HSE06 predicts that a (100) slab of NbRh2Zn (No. 139) (film thickness 4.0 Å) (remark: doubtful: it includes the strain energy of another functional's geometry) has a surface energy per unit area of 2.31 J/m². r²SCAN gives an Y substitutional on W in D019 WIr3 (No. 194) (with 25% yttrium) an a-axis length of 5.552 Å, a c of 4.455 Å, an average bond length at the dopant site (12 nearest neighbors) of 2.808 Å and a change in cell volume per atom of 2.936 %. optB88-vdW predicts that a neutral Mg-on-Ca antisite (next to 3 Ag, 6 Ca and 5 Mg) in Ca3Mg2Ag (C2/m) (36-atom cell, from the pure elements) (remark: doubtful: it includes the strain energy of another functional's geometry) has a ΔEf of 0.40 eV. BLYP predicts that a (001) slab of V2Mo13 (No. 2) (film thickness 12.7 Å) (remark: doubtful: it includes the strain energy of another functional's geometry) has a surface energy per unit area of 2.65 J/m². PBEsol predicts that In4Ga2ScAlO12 (No. 1) (remark: doubtful: it relaxed to a cell whose proportions differ from the given one's by over 8%) has an electron effective mass m* of 0.24 mₑ. AM05 gives Ba2Pt3AgSn4 (No. 115) a N(E) within ~0.4 eV of EF of 0.503 states/eV per atom. r²SCAN gives a (010) slab of CaMnF6 (No. 12) (film thickness 14.3 Å) an ionisation energy of 8.11 eV. r2SCAN+SOC predicts that a (10-10) slab of RhSn (No. 194) (film thickness 10.1 Å) has a calculated energy band gap of 0.00 eV.